MACE-MPA-0 (machine-learned potential) run on Zr6GeSb [Pm-3] finished: lowest zone-center optical phonon frequency (negative if imaginary) = 97.79 cm⁻¹
MACE-MPA-0 (machine-learned potential) run on Ta3SnGe5 [C2] finished: lowest zone-center optical phonon frequency (negative if imaginary) = 87.73 cm⁻¹
PET-OMat-S+D3(BJ) (machine-learned potential) run on carbon ditelluride [Pbcn], under 0.5 GPa finished: lowest zone-center optical phonon frequency (negative if imaginary) = 18.60 cm⁻¹
MACE-MPA-0 (machine-learned potential) run on Ba2Au3 [R-3m] finished: lowest zone-center optical phonon frequency (negative if imaginary) = 43.78 cm⁻¹
HSE06+D3(BJ) run on C8H18N2O4 [C2/m], at 1.5 GPa finished: lowest zone-center optical phonon frequency (negative if imaginary) = -120.7 cm⁻¹
MACE-MPA-0 (machine-learned potential) run on U2Fe3Sn [P63/mmc] finished: lowest zone-center optical phonon frequency (negative if imaginary) = 18.22 cm⁻¹
MACE-MPA-0 (machine-learned potential) run on Sr2LuSbO6 [C2/m] finished: lowest zone-center optical phonon frequency (negative if imaginary) = 67.73 cm⁻¹
SevenNet-l3i5 (machine-learned potential) run on Al4NP2As [Pmm2] finished: lowest zone-center optical phonon frequency (negative if imaginary) = 100.2 cm⁻¹
PET-OMAD-S (machine-learned potential) run on Al2LaSi2 [P4/mmm] finished: lowest zone-center optical phonon frequency (negative if imaginary) = 120.4 cm⁻¹
PET-OMat-S (machine-learned potential) run on La3Cu4Ga4 [I-43m] finished: lowest zone-center optical phonon frequency (negative if imaginary) = 53.01 cm⁻¹
DFT (LDA) run on Fe2Al [P-3m1] finished: lowest zone-center optical phonon frequency (negative if imaginary) = 203.1 cm⁻¹
DFT-PBEsol run on Hf3Zr2RuN6 [P3m1] finished: lowest zone-center optical phonon frequency (negative if imaginary) = -179.0 cm⁻¹